beta-Al2TiO5 in Cmcm, temperature: 300, carriers: holes, doping: 19 by r2SCAN meta-GGA -> p-type power factor anisotropy at 300 K (AMSET, best-axis peak over worst-axis value at the same doping) 3.4, p-type zT_max at 300 K for an assumed κ_lat 0.18, hole deformation potential 1.7 eV, electronic relative permittivity εel provided to AMSET 3.9, zero-frequency dielectric constant ε(0) given to AMSET 14.3